crystal  symmetry  case  functional  result
AlAuSSe  R3m  -  at 0 K, r2SCAN  max. clamped EO coefficient rij 0.62 pm/V; largest clamped electro-optic figure of merit n³r/ε with ε along the field 1.12 pm/V; constant-strain EO figure of merit n³r in the most favorable direction 11.3 pm/V
cubic antiperovskite potassium auride oxide  -  temperature: 900, bands: hse06, carriers: holes, doping: 19  AMSET without the carriers' screening of phonons (r2SCAN's bands fitted to HSE06's, with spin-orbit coupling)  AMSET thermopower at 900 K for 10¹⁹ cm⁻³ hole doping 700 μV K⁻¹; AMSET-calculated p-type power factor maximized over carrier concentration at 900 K 5.1 μW/(cm K²); (S²σ)_max for hole doping along the highest-PF axis (AMSET, T = 900 K) 5.1 μW/(cm K²); thermoelectric power factor (PF) anisotropy ratio, best/worst axis, with hole doping optimized for the best axis (AMSET, T = 900 K) 1.0; ZT_max (p-type, T = 900 K, κph assumed) 0.43
indium gallium nitride InGa3N4  Pmn21  (210)-oriented surface  DFT (r2SCAN)  surface energy γ 1.69 J m-2
AlSb  F-43m  carriers: holes  a model fitted to full electron-phonon transport (PBEsol, on bands fitted to HSE06's, with spin-orbit coupling)  peak directionally averaged thermoelectric power factor for holes, predicted by a model fit to full matrix elements 25 μW/(cm K²)
lithium antimonide LiSb2  Fm-3m  -  r2SCAN+rVV10  ρ_calc 5.81 g/cm3; energy relative to competing phases 142 meV per atom; cohesion energy 2.59 eV per atom; density of states at the Fermi energy 0.37 per eV per atom
Ge2SSe  Pmc21  -  r2SCAN+rVV10  ρ_calc 4.75 g/cm3; cohesion energy 3.72 eV per atom
sodium thallium fluoride Na3TlF6  P31c  -  r2SCAN+rVV10  ρ_calc 4.55 g/cm3; energy relative to competing phases 48 meV per atom; cohesion energy 3.70 eV per atom
I5Nb3Te3Ti  Cm  -  r2SCAN+rVV10  largest atomic magnetic moment 1.06 μ_B; μ0M 0.00 T; lowest energy among non-FM spin configurations, referenced to FM -31 meV per magnetic atom